1. TaNb3Bi4 in Pmm2, under 1.5 GPa pressure: PBE atomic volume 22.9 Å3/atom
2. ZnIr in Pm-3m: PET-OMat-S (machine-learned potential) compression modulus 204 GPa
3. Nb4AlC3 MAX phase, ε_biax = -0.75% in the (11-20) plane: PBE atomic volume 12.9 Å3/atom
4. layered perovskite potassium tetrafluoromanganate(II): PBEsol (remark: doubtful) direction-averaged hole mass m_h (harmonic mean) 6.449 m0